First-principles data

When a defect pair of a vacant O site and P substituting for Ge (Va_O–P_Ge) in hexagonal germanium dioxide (charge -1, atom: P with 4 O at 1.48 to 1.59 Å, part of the defect) is calculated with PBEsol ΔSCF on r2SCAN geometries (remark: such values missed their lab check, which had only other elements), the ΔEB(P 2p) relative to P_Ge (q = +1) is -2.11 eV.
When Pt substituting for Ga (Pt_Ga) in zinc-blende gallium phosphide (space group F-43m) (charge -3, atom: P with 1 Pt at 2.30 Å and 3 Ga at 2.30 to 2.31 Å, 2.3 Å from the defect) is calculated with r2SCAN ΔSCF (remark: such values missed their lab check, which had only other elements; one k-point can split like atoms by about 0.3 eV), the P 2p XPS chemical shift relative to the defect-free host is -1.17 eV, the P 2p initial-state CLS vs. defect-free bulk is -1.16 eV and the final-state contribution to the P 2p core-level shift relative to the perfect crystal is -0.01 eV.
When Mg on In's site next to a vacancy of P in zinc-blende InP (space group F-43m) (charge +2, atom: P with 1 Mg at 2.44 Å and 3 In at 2.53 to 2.57 Å, 2.4 Å from the defect) is calculated with r2SCAN ΔSCF (remark: such values missed their lab check, which had only other elements; one k-point can split like atoms by about 0.3 eV), the P 2p XPS chemical shift relative to the defect-free host is 0.11 eV, the P 2p initial-state CLS vs. defect-free bulk is 0.01 eV and the final-state contribution to the P 2p core-level shift relative to the perfect crystal is 0.10 eV.
We ran PBEsol ΔSCF on r2SCAN geometries on a defect pair of P substituting for Si and Ge substituting for Si (P_Si–Ge_Si) in 4H-silicon carbide (space group P63mc) (4H polytype, charge +1, on the Si site with 4 C at 1.89 to 1.90 Å and the Si site with 4 C at 1.88 to 1.89 Å, atom: P with 4 C at 1.81 to 1.82 Å, part of the defect) (remark: such values missed their lab check, which had only other elements) and found that its ΔEB(P 2p) relative to P_Si (q = +1) is -0.02 eV.
We ran r2SCAN ΔSCF on a defect pair of P substituting for Si and La substituting for Hf (P_Si–La_Hf) in hafnon (hafnium silicate) (charge 0, atom: P with 4 O at 1.53 to 1.55 Å, part of the defect) (remark: such values missed their lab check, which had only other elements) and found that its ΔEB(P 2p) relative to P_Si (q = +1) is -0.48 eV, its initial-state P 2p binding-energy shift with respect to the P_Si defect with charge +1 is -0.51 eV and its final-state contribution to the P 2p core-level shift relative to P on the Si site in charge state +1 is 0.03 eV.